Computed values

the reaction Co(Me-amd)2* → Co(CH3NC(CH3)NCH2)(Me-amd)* + H* on Co/Si-terminated CoSi(100) precovered with 10.2 H per nm² (1.56 nm² cell, Me-amd: N,N'-dimethylacetamidinate) was studied in harmonic transition-state theory on rev-vdW-DF2 (remark: this method missed its lab check on clean surfaces' barriers; the barrier may be far too high, as the path may not begin at the reactant's lowest pose; any barrier to entering the layer is left out; may be too fast, as any rise to the separated fragments isn't counted), where its log10 of the reaction probability per collision from the gas (300 °C, if the layer doesn't block it) equals 0.0. An O atom (neighbours Ga at 1.89 Å (which has 4 O), Zn at 1.93 Å (3 O), Zn at 2.02 Å (4 O), In at 2.59 Å (6 O); 3.14 Å from the defect) at an O vacancy holding one H (charge 0; as H on metal; the missing O was bonded to 3 In and 1 Zn; nearest metals Zn at 1.9 Å, In at 2.0 Å, In at 2.3 Å, In at 2.6 Å and Zn at 3.7 Å) in amorphous In-Ga-Zn oxide (In:Ga:Zn = 1:1:2) was studied in LAK on r2SCAN geometries (remark: not checked against measurements; a learned potential made the glass; it may ionize in a larger cell; this form is never the stable one in HSE06), where its isotropic ¹⁷O hyperfine coupling equals -108 MHz, its principal ¹⁷O hyperfine value (smallest in size) equals -99.0 MHz, its principal ¹⁷O hyperfine value (middle in size) equals -100 MHz and its principal ¹⁷O hyperfine value (largest in size) equals -124 MHz. The complex formed by a substitutional Hf impurity at the In site and a substitutional W impurity at the In site in monoclinic InGaZnO$_{4}$ (IGZO) in P2/m, no. 10 (ordered cations, on the In site with 6 O neighbours (mean 2.19 Å) and the In site with 6 O neighbours (mean 2.19 Å), spin 1 μB at q = +3 and 2 μB at q = +2, metastable configuration at q = +3) was studied in HISS (remark: the pair isn't bound at some charges; such barriers missed their lab check, and real ones can be far lower), where its Marcus capture barrier (electron capture at charge +3) equals 0.02 eV, its classical capture barrier from the configuration-coordinate curves (hole capture at charge +2) equals 0.83 eV and its Marcus capture barrier (hole capture at charge +2) equals 0.67 eV. Si-N bond breaking by HF(aq) plus H$_{3}$O⁺(aq) in SiCN modeled as a SiF$_{3}$-NHCH$_{3}$ cluster (3 extra explicit H2O, [preassociated etchant] = 1 M, associative mechanism) was studied in DLPNO-CCSD(T)/CBS//B3LYP-D4 plus ωB97M-V/SMD solvation (remark: this method missed its lab check; ωB97M-V's Si-N barriers are far below those from measured etch rates), where its Gibbs energy barrier at 25 °C (largest rise from the reactants or any minimum reached first) equals 74.9 kJ/mol and its log10 of the Eyring rate per bond in s⁻¹ (25 °C, 1 mol/L of preassociated etchant) equals -0.3. Ga on Zr's site in monoclinic ZrO2 in P21/c (charge 0, spin 1/2, about C1 symmetry, nucleus: Zr with 7 O at 2.05 to 2.29 Å, 2.29 Å from the atom with the most spin) was studied in HSE06 (remark: a lower, rearranged state exists), where its quadrupole coupling eQVzz/h of ⁹¹Zr equals -35.4 MHz, its field-gradient asymmetry η equals 0.32, its net spin on the atom (in its Voronoi cell) equals -0.012 electrons, its net s spin on the atom (in its PAW sphere) equals -0.002 electrons, its net p spin on the atom (in its PAW sphere) equals -0.001 electrons and its net d spin on the atom (in its PAW sphere) equals -0.009 electrons. Within PBEsol on HSE06 geometries, Ge on Al's site next to N on O's site in α-Al2O3 in R-3c (charge -1, spin 1/2, about C1 symmetry, nucleus: O with 3 Al at 1.82 to 1.98 Å and 1 Ge at 1.98 Å, 1.98 Å from the atom with the most spin, mean of 2 alike) (remark: this charge is never the stable one) is found to have an isotropic ¹⁷O hyperfine coupling a of -125 MHz, an axial ¹⁷O hyperfine coupling b (A∥ = a + 2b) of -15.5 MHz, a quadrupole coupling eQVzz/h of ¹⁷O of 2.14 MHz and a net spin on the atom (in its Voronoi cell) of 0.103 electrons. gaseous N2H4 (name: hydrazine) was studied in binary-encounter-Bethe (BEB) theory on G0W0 levels//ωB97X-D3(BJ) (remark: not checked against measurements), where its total electron-impact ionization cross section at 12 eV equals 0.330 Å², its total electron-impact ionization cross section at 15 eV equals 0.906 Å², its total electron-impact ionization cross section at 20 eV equals 1.96 Å², its total electron-impact ionization cross section at 30 eV equals 3.68 Å², its total electron-impact ionization cross section at 50 eV equals 5.26 Å² and its total electron-impact ionization cross section at 70 eV equals 5.67 Å². The complex formed by a substitutional Y impurity at the Hf site and a substitutional Y impurity at the Zr site in ordered Hf$_{0.5}$Zr$_{0.5}$O$_{2}$ in Pc, no. 7 (polar orthorhombic phase, Hf and Zr in alternate (001) planes, charge -1, spin 1/2, about C1 symmetry, nucleus: O with 2 Hf at 2.12 to 2.16 Å, 1 O at 2.36 Å and 1 Y at 2.38 Å, with the most spin) was studied in HSE06 (remark: this charge is never the stable one), where its isotropic ¹⁷O hyperfine coupling a equals -50.7 MHz, its axial ¹⁷O hyperfine coupling b (A∥ = a + 2b) equals -103 MHz, its quadrupole coupling eQVzz/h of ¹⁷O equals -11.3 MHz, its field-gradient asymmetry η equals 0.14, its net spin on the atom (in its Voronoi cell) equals 0.665 electrons and its net s spin on the atom (in its PAW sphere) equals 0.011 electrons. Within r2SCAN, a substitutional Tc impurity at the In site in bixbyite indium oxide in Ia$\bar{3}$, no. 206 (In site, CN = 6 (O), d$_{avg}$ = 2.18 Å, M = 2 μB (q = +2), 3 μB (q = +1), metastable at q = +2) (remark: such energies were too low in their lab check) is found to have a vertical emission energy if radiative (electron capture at charge +2) of 0.45 eV. Within RPBE, W diffusion along the bcc-Mo Σ13 (510)[001] symmetrical tilt grain boundary (remark: the same calculation in r2SCAN missed its lab check) is found to have a migration barrier of the pair of substitutional W and a vacancy on Mo sites (along [001]) of 1.28 eV, a migration barrier of the pair of substitutional W and a vacancy on Mo sites (along [1-50]) of 2.81 eV and a migration barrier of the W interstitial or interstitialcy (along [001]) of 1.37 eV. Within r2SCAN, the complex formed by a substitutional F impurity at the O site and the O vacancy in α-quartz silica (net spin moment: 0 μB for charge +1, 1 μB for charge 0) (remark: such values missed their lab check) is found to have a relaxation energy (charge +1, from the geometry of charge 0) of 2.02 eV and a relaxation energy (charge 0, from the geometry of charge +1) of 2.37 eV. Within ωB97X-D3(BJ), the complex of Mo(SiCl$_{3}$)Cl$_{3}$ with SiCl$_{4}$ resulting from gas-phase silyl group transfer between MoCl$_{4}$ and Si$_{2}$Cl$_{6}$ (in the S = 1 spin state) is found to have an entropy at 298 K and 1 bar relative to the separated reactants of -143.3 J/(mol K), a total Hirshfeld charge on the first reactant's atoms of 0.02 e and a net spin population on the first reactant's atoms of 1.93. Within r2SCAN+rVV10, Zr(NEtMe)4 adsorbed on bare GaAs(110) (coverage 0.55 × 10¹⁴ cm⁻², molecular state) is found to have a shortest bond from adsorbate Zr to surface As of 2.89 Å, a shortest bond from adsorbate N to surface Ga of 2.06 Å, a largest change in Zr-N bond length on adsorption of 0.180 Å, a largest change in C-N bond length on adsorption of 0.038 Å and a largest change in C-H bond length on adsorption of -0.012 Å. The (110) surface of tetragonal BaTiO$_{3}$ (barium titanate) in P4mm, no. 99 (tetragonal perovskite structure, 16.8 Å slab, relaxed in the 1×1 cell, a cut that shares one atomic plane's atoms between the two sides, with O outermost on both sides, for the O atom 1.19 Å below the outermost atom) was studied in r2SCAN (remark: in r2SCAN the structure is unstable, or nearly so, even before it's strained; may depend on the slab's thickness), where its outward displacement from the bulk site equals -0.04 Å, its lateral displacement from the bulk site equals 0.16 Å, its Bader charge equals -1.32 e and its shortest O-Ti distance equals 1.896 Å. Within r2SCAN+rVV10, (Mg, Zr)-codoped w-Al$_{0.75}$Sc$_{0.25}$N with Mg on 2.08% and Zr on 2.08% of cation sites (stress-free, single Al$_{34}$Sc$_{12}$ZrMgN$_{48}$ special quasirandom structure, lowest-barrier path found without constraints for polarization reversal in 48 formula units) (remark: not checked against measurements) is found to have a switching barrier of 73.8 meV per formula unit. Within PBEsol, the (5 3 $\bar{1}$) face of cubic Ir (iridium) in Fm$\bar{3}$m, no. 225 (unreconstructed (110) vicinal) (remark: not checked against measurements) is found to have a work function of 5.13 eV.